compound & space group & system & method & remark & surface energy γ [J m-2] \\
\hline
W$_2$MoCrN$_4$ & Cm & (010) face, film thickness 5.7 Å & PBEsol & - & 2.30 \\
rock-salt strontia & - & (001) face, film thickness 15.6 Å & PBEsol & doubtful: it includes the strain energy of another functional's geometry & 0.61 \\